Computed values

formula & space group & case & method & result \\
\hline
trigonal Zn5CuO6 & P3m1 & - & PBEsol & theoretical band gap 0.0 eV \\
trigonal GeSi2C2Sn & P3m1 & +2.25% biaxial strain in the (0001) plane & PBEsol & energy relative to the unstrained cell 12.53 meV/atom; mean in-plane stress, positive in tension 5.632 GPa \\